Calculated properties

GaN, Fe_Ga-V_N pair, M_tot = 5 μ_B at q = +1, M_tot = 4 μ_B at q = 0 | HSE06 + one-dimensional multiphonon theory (remark: from an extrapolated curve; other routes probably dominate; such values missed their lab check badly, and real capture can be far faster) | direct non-radiative multiphonon capture cross-section for electrons at 300 K, defect initially in charge state +1: 2e-20 cm² | direct non-radiative multiphonon capture cross-section for electrons at 150 K, defect initially in charge state +1: 8.7e-21 cm² | direct non-radiative multiphonon capture cross-section for electrons at 450 K, defect initially in charge state +1: 7.1e-20 cm² | electron capture coefficient Cn at 300 K by direct multiphonon capture, initial charge state +1: 5.1e-13 cm³/s | local Arrhenius activation energy of the electron-capture cross-section σn at about 300 K, trap charge +1 before capture: 0.06 eV
tetragonal SrTiO3 in No. 140, Rh_Ti center, M_tot = 1 μ_B at q = 0, M_tot = 0 μ_B at q = -1 | HSE06 + one-dimensional multiphonon theory (remark: the carrier changes its orbital on the way; depends on the cell's size; may include a distortion of the host itself; from an extrapolated curve; other routes probably dominate; such values missed their lab check badly, and real capture can be far faster) | hole capture cross section by direct multiphonon emission at 300 K for the defect in charge state -1: 2.6e-16 cm² | hole capture cross section by direct multiphonon emission at 150 K for the defect in charge state -1: 3.4e-16 cm² | hole capture cross section by direct multiphonon emission at 450 K for the defect in charge state -1: 2.4e-16 cm² | Cp (300 K, direct multiphonon capture, defect charge q = -1 before capture): 1.7e-09 cm³/s | apparent activation energy Eσ for hole capture at charge -1, from the cross-section near 300 K: -0.01 eV